According to WC, RbNaIrF₆ (P312) has a largest on-site spin moment of 0.700 Bohr magnetons. According to r²SCAN+D4, CFN (Imm2) (remark: doubtful) has an orientationally averaged effective hole mass (harmonic average) of 4.058 m₀.